formula	functional	remark	E(step foot) − E(terrace) [eV]
lone Mn adatom on stepped Os(0001) at the B step (triangular microfacet)	RPBE	-	-0.416
a single Al adatom at a B step (with a triangular microfacet) of Pd(111)	DFT-PBEsol	the adatom is metastable, as it's lower once it enters or rearranges the surface; the program warned about an electronic state	-1.007